Q: What does r2SCAN+rVV10 give for tetragonal Nb4O5(201)/CaFe2O4-type SrY2O4(100) (remark: this method failed a lab check: work of separation)?
A: The work of separation (WoS) is 1.28 J m⁻².

Task: estimate the r2SCAN+rVV10 result for orthorhombic BaSiO3(001)/monoclinic Ca3V2O8(100).
Answer: work of separation (WoS) 0.991 J m⁻², closest atomic contact across the interface 2.19 Å and interface dipole Δ -0.387 eV